DFT results

| Formula | Symmetry | Case | Functional | Remark | Result |
|---|---|---|---|---|---|
| α-Al2O3 | R-3c | interstitial Ag, net spin 1 μB at charge +2 and 0 μB at charge +1 | HISS + one-dimensional multiphonon theory with HSE06 coupling | the same atoms are lower as another defect; from an extrapolated curve; other routes probably dominate; depends on where the coupling is taken; such values missed their lab check badly, and real capture can be far faster | direct MPE hole capture cross section at 300 K (initial charge +1) 3.1e-23 cm² |
| diamond cubic Si | Fd-3m, #227 | C_Si–Fe_i pair, net spin 3 μB at charge +1 and 2 μB at charge 0, in a metastable form at charge 0 | HSE06 + one-dimensional multiphonon theory | the pair isn't bound at some charges; from an extrapolated curve; near or past the s-wave limit, so it only shows fast capture; depends on where the coupling is taken; such values missed their lab check badly, and real capture can be far faster | electron capture cross-section σ_n at 300 K via direct multiphonon emission, defect charge q = +1 before capture 9e-13 cm²; electron capture cross-section σ_n at 150 K via direct multiphonon emission, defect charge q = +1 before capture 1.4e-12 cm²; electron capture cross-section σ_n at 450 K via direct multiphonon emission, defect charge q = +1 before capture 6.5e-13 cm²; direct multiphonon electron capture coefficient at 300 K for the defect in charge state +1 1.9e-05 cm³/s; local Arrhenius activation energy of the electron-capture cross-section σ_n at about 300 K, trap charge +1 before capture -0.02 eV |
| m-HfO2 | - | Sc_Hf–Vac_O pair, on the O site with 4 Hf neighbours at a mean 2.20 Å, net spin 1 μB at charge 0 and 0 μB at charge -1, in a metastable form at charge 0 | r²SCAN + one-dimensional multiphonon theory with HSE06 coupling | such values missed their lab check badly, and real capture can be far faster | electron capture cross-section σ_n at 300 K via direct multiphonon emission, defect charge q = 0 before capture 1.8e-15 cm² |
| 4H-SiC | - | Al_C, on the hexagonal site of C, net spin 1 μB at charge 0 and 0 μB at charge -1, in a metastable form at charge -1 | HSE06 + one-dimensional multiphonon theory | the same atoms are lower as another defect; other routes probably dominate; such values missed their lab check badly, and real capture can be far faster | electron capture cross-section σ_n at 300 K via direct multiphonon emission, defect charge q = 0 before capture 6.5e-20 cm²; electron capture cross-section σ_n at 150 K via direct multiphonon emission, defect charge q = 0 before capture 5.6e-20 cm²; electron capture cross-section σ_n at 450 K via direct multiphonon emission, defect charge q = 0 before capture 1.1e-19 cm²; direct multiphonon electron capture coefficient at 300 K for the defect in charge state 0 1.3e-12 cm³/s; local Arrhenius activation energy of the electron-capture cross-section σ_n at about 300 K, trap charge 0 before capture 0.02 eV |
| wurtzite AlN | - | Mn_Al, net spin 2 μB at charge +2 and 3 μB at charge +1 | DD-r²SCAN + one-dimensional multiphonon theory with HSE06 coupling | other routes probably dominate; such values missed their lab check badly, and real capture can be far faster | direct MPE hole capture cross section at 300 K (initial charge +1) 8.3e-22 cm² |
| wurtzite GaN | P63mc, #186 | P_N–Ga_i pair, net spin 1 μB at charge +2 and 0 μB at charge +1 | DD-r²SCAN + one-dimensional multiphonon theory with HSE06 coupling | one charge is never the lowest (negative U); depends on where the coupling is taken; such values missed their lab check badly, and real capture can be far faster | direct MPE hole capture cross section at 300 K (initial charge +1) 4.1e-22 cm² |